First-principles data

Mo on Ti's site in amorphous Ti35Al15N50, mean over sites
functional: r2SCAN
remark: not checked against measurements; a learned potential made the glass; the electronic state varies in some hops; some hops differ from the host atom's; sites were chosen for an easy hop of the host's atom
difference in vacancy-mediated diffusion activation energy from Ti self-diffusion, taken as barrier difference less vacancy binding energy: 0.19 eV